First-principles data

| Crystal | Space group | Functional | Calculated bandgap energy [eV] |
|---|---|---|---|
| Rh3FeSc4 | I4/mmm | r²SCAN | 0.00 |